First-principles data

formula  space group  case  functional  substitution energy [eV]
Ir3Pt  P4/mmm  palladium atom occupying a platinum lattice site (Pd_Pt), 1 in 8  r2SCAN+rVV10  0.11